First-principles data

We ran rev-vdW-DF2 on the reaction HCOOH* + O* → HCOO* + OH* on Mo(110) precovered with 10.7 O per nm² (1.12 nm² cell) (remark: not checked against measurements; the layer rearranges into a lower form than its reference; the layer has a lower arrangement that the search missed) and found that its ΔE_rxn (species adsorbed separately) is -0.58 eV.

We ran r2SCAN+rVV10 on the reaction [C3H8N]* + Hf(NMe2)4 → NMe2* + [C3H8N]Hf(NMe2)3* (Hf(NMe2)4 = tetrakis(dimethylamido)hafnium) at a full inhibitor layer of trimethylamine (bound by NMe3 → C3H8N* + ½ H2; 3.2 per nm²) on clean Ru(0001) surface (1.57 nm² surface unit cell) (remark: not checked against measurements) and found that its reaction energy to the adsorbed products, relative to the separated reactants is 0.61 eV.